Calculated properties

compound & symmetry & system & method & result \\
\hline
yttrium lutetium cobalt carbide YLuCo2C2 & Fmmm & - & BEEF-vdW & magnetic moment 0.15 μB per atom \\
Ti6PdPt intermetallic & Pm-3 & - & PET-OMat-S (machine-learned potential) & transverse speed of sound in a polycrystal 2.609 km/s; elastic Debye temperature 345.5 K \\
ordered Zr0.5Ti0.5V2 & F-43m & - & PET-OMat-S (machine-learned potential) & elastic constant C11 104.0 GPa; elastic constant C12 125.9 GPa; elastic constant C44 3.25 GPa \\
palladium platinum sulfide PdPtS2 & Pmmm & - & PBEsol & bulk modulus 129 GPa \\
calcium tungsten oxide Ca2WO5 & C2/c & - & PBEsol & formation energy -2.78 eV per atom \\
ordered Sn0.75Ge0.25O2 & Cmmm & - & r2SCAN & lattice constant a 6.593 Å; lattice constant b 6.621 Å; lattice constant c 6.244 Å; density 6.784 g/cm³; mean distance to the nearest neighbour 1.966 Å \\
Ag2B2SeTe3 & C2 & +3% equibiaxial strain in (001), other strain components zero & PBEsol & lowest optical phonon at the zone centre (negative if imaginary) 31.10 cm⁻¹ \\
ZrTaPt intermetallic & P4/nmm & - & PBEsol & lowest optical phonon at the zone centre (negative if imaginary) 57.32 cm⁻¹ \\
MoRhCu intermetallic & Imm2 & - & HSEsol & calculated band gap 0.00 eV \\
tantalum silicide Ta2Si & P63/mmc & - & HSE06 & density of states within about 0.2 eV of the Fermi level 0.598 states/eV per atom \\
SrRh2Sn2 & I4/mmm & - & HSE06 & density of states within about 0.2 eV of the Fermi level 0.288 states/eV per atom \\
VMo2CrO6 & R3 & at 6 GPa & HSE12s & volume 9.3 Å³ per atom \\